crystal, system, functional, "mean distance from O to 2 Si neighbours (for the defect's O, 64-site cell, one k-point) [Å]", "mean distance from N to 3 Si neighbours (for the defect's N, 64-site cell, one k-point) [Å]", net spin moment [μB]
Si (silicon), "N_Si–Oᵢ, q = -1, point group C1", r²SCAN, 1.629, 1.810, 0